Computed values

Crystal & Theory & Remark & Result \\
\hline
Ir3Al on amorphous Al2O3 & r²SCAN & a learned potential made the glass & electrode work function (WF) after interface cleavage 4.603 eV; rigid work of separation 2.016 J m⁻² \\
crystalline Mo3ZrC4 on amorphous HfSiO4 with 4.5 O/nm² between them & r²SCAN & a learned potential made the glass & electrode work function (WF) after interface cleavage 4.985 eV \\
Cd₃Zr on amorphous HfO₂ & r²SCAN & a learned potential made the glass & electrode work function (WF) after interface cleavage 3.600 eV; rigid work of separation 1.327 J m⁻² \\
crystalline PtTc on amorphous HfO₂, with 2 O/nm² at the interface & r²SCAN & a learned potential made the glass & electrode work function (WF) after interface cleavage 5.609 eV; rigid work of separation 2.001 J m⁻² \\
W3Be on amorphous ZrO2 & r²SCAN & a learned potential made the glass & electrode work function (WF) after interface cleavage 4.348 eV; rigid work of separation 3.179 J m⁻² \\
InTl on amorphous HfO₂ & r²SCAN & a learned potential made the glass & electrode work function (WF) after interface cleavage 3.643 eV; rigid work of separation 0.352 J m⁻² \\
AlSn on amorphous Al₂O₃ & r²SCAN & a learned potential made the glass & electrode work function (WF) after interface cleavage 4.218 eV; rigid work of separation 1.188 J m⁻² \\
crystalline Nb3Mg on amorphous ZrO2 with 2 O/nm² between them & r²SCAN & a learned potential made the glass & electrode work function (WF) after interface cleavage 4.166 eV; rigid work of separation 3.364 J m⁻² \\
largely disordered Ti₃Be on amorphous HfO₂ & r²SCAN & a learned potential made the glass & electrode work function (WF) after interface cleavage 3.571 eV; rigid work of separation 4.436 J m⁻² \\
crystalline ScWN2 on amorphous HfO2 with 4.5 O/nm² between them & r²SCAN & a learned potential made the glass & electrode work function (WF) after interface cleavage 4.953 eV \\
crystalline Ti₃WN₄ on amorphous HfO₂, with 7 O/nm² at the interface & r²SCAN & a learned potential made the glass & electrode work function (WF) after interface cleavage 6.265 eV \\
crystalline CrIr on amorphous HfO₂, with 7 O/nm² at the interface & r²SCAN & a learned potential made the glass & electrode work function (WF) after interface cleavage 6.013 eV; rigid work of separation 2.413 J m⁻² \\
Mo₃Ru on amorphous HfSiO₄ & r²SCAN & a learned potential made the glass & electrode work function (WF) after interface cleavage 4.017 eV; rigid work of separation 1.528 J m⁻² \\
crystalline WAlC₂ on amorphous Al₂O₃ & r²SCAN & a learned potential made the glass & electrode work function (WF) after interface cleavage 3.925 eV; rigid work of separation 1.608 J m⁻² \\
Zn₃Al on amorphous Al₂O₃ & r²SCAN & a learned potential made the glass & electrode work function (WF) after interface cleavage 4.179 eV; rigid work of separation 0.865 J m⁻² \\
crystalline Ag₃Ni on amorphous HfO₂ & r²SCAN & a learned potential made the glass & electrode work function (WF) after interface cleavage 4.577 eV; rigid work of separation 0.747 J m⁻² \\
crystalline TaWN₂ on amorphous Al₂O₃, with 7 O/nm² at the interface & r²SCAN & a learned potential made the glass & electrode work function (WF) after interface cleavage 5.920 eV \\
crystalline Nb3Tl on amorphous Al2O3 with 4.5 O/nm² between them & r²SCAN & a learned potential made the glass & electrode work function (WF) after interface cleavage 4.481 eV; rigid work of separation 1.982 J m⁻² \\
crystalline Ru₃Cd on amorphous ZrO₂ & r²SCAN & a learned potential made the glass & electrode work function (WF) after interface cleavage 4.685 eV; rigid work of separation 1.352 J m⁻² \\
crystalline Mo₃NbC₄ on amorphous HfO₂, with 2 O/nm² at the interface & r²SCAN & a learned potential made the glass & electrode work function (WF) after interface cleavage 5.133 eV; rigid work of separation 3.002 J m⁻² \\
largely disordered Ni₃Hf on amorphous HfO₂, with 4.5 O/nm² at the interface & r²SCAN & a learned potential made the glass & electrode work function (WF) after interface cleavage 4.447 eV \\
AlFe on amorphous ZrO₂ & r²SCAN & a learned potential made the glass & electrode work function (WF) after interface cleavage 4.090 eV; rigid work of separation 2.293 J m⁻² \\
MoTl on amorphous Al₂O₃ & r²SCAN & a learned potential made the glass & electrode work function (WF) after interface cleavage 3.714 eV; rigid work of separation 0.443 J m⁻² \\
crystalline WN on amorphous HfO₂ & r²SCAN & a learned potential made the glass & electrode work function (WF) after interface cleavage 3.965 eV; rigid work of separation 2.595 J m⁻² \\
crystalline W₃TiN₄ on amorphous HfO₂, with 7 O/nm² at the interface & r²SCAN & a learned potential made the glass & electrode work function (WF) after interface cleavage 6.422 eV \\
crystalline WAlC₂ on amorphous HfO₂, with 2 O/nm² at the interface & r²SCAN & a learned potential made the glass & electrode work function (WF) after interface cleavage 4.945 eV; rigid work of separation 3.119 J m⁻² \\
largely disordered Zr3Rh on amorphous ZrO2 with 7 O/nm² between them & r²SCAN & a learned potential made the glass & electrode work function (WF) after interface cleavage 3.840 eV \\
crystalline MoW on amorphous HfSiO₄, with 7 O/nm² at the interface & r²SCAN & a learned potential made the glass & electrode work function (WF) after interface cleavage 5.283 eV; rigid work of separation 1.244 J m⁻² \\
crystalline PdRu on amorphous HfSiO₄ & r²SCAN & a learned potential made the glass & electrode work function (WF) after interface cleavage 5.055 eV; rigid work of separation 0.843 J m⁻² \\
crystalline W3ScN4 on amorphous HfO2 with 7 O/nm² between them & r²SCAN & a learned potential made the glass & electrode work function (WF) after interface cleavage 5.097 eV \\
BiPd on amorphous HfO₂ & r²SCAN & a learned potential made the glass & electrode work function (WF) after interface cleavage 4.108 eV; rigid work of separation 0.199 J m⁻² \\
crystalline Ta₃Re on amorphous ZrO₂, with 2 O/nm² at the interface & r²SCAN & a learned potential made the glass & electrode work function (WF) after interface cleavage 4.894 eV; rigid work of separation 3.706 J m⁻² \\